Within r²SCAN, rhombohedral Ti6Ni7 (No. 166) is found to have a bulk modulus B_0 of 179 GPa.
triclinic Ba2PN3 (No. 2) was studied in r²SCAN, where its bulk modulus B_0 equals 81 GPa.
tetragonal Sc3PdGa2 (No. 123) was studied in r²SCAN, where its bulk modulus B_0 equals 95 GPa.
orthorhombic LaPtZn2 (No. 63) was studied in r²SCAN, where its bulk modulus B_0 equals 76 GPa.
Ca3Co4As4 (I-43m) was studied in r²SCAN, where its bulk modulus B_0 equals 95 GPa.
Within r2SCAN+rVV10, rhombohedral GaNb4Te8 (No. 160) is found to have a bulk modulus B_0 of 62 GPa.
orthorhombic Mg2HfIr3 (No. 65) was studied in r²SCAN, where its bulk modulus B_0 equals 181 GPa.
Within r²SCAN, cubic Ba2YPdO6 (No. 225) is found to have a bulk modulus B_0 of 141 GPa.
Mg3In2Sn6 (P-1) was studied in r²SCAN, where its bulk modulus B_0 equals 42 GPa.
Y4CS3 (Cmmm) was studied in r²SCAN, where its bulk modulus B_0 equals 102 GPa.
Within r²SCAN, hexagonal Zr2ZnN (No. 194) is found to have a bulk modulus B_0 of 137 GPa.
Within r²SCAN, triclinic Y4Se7S (No. 1) is found to have a bulk modulus B_0 of 75 GPa.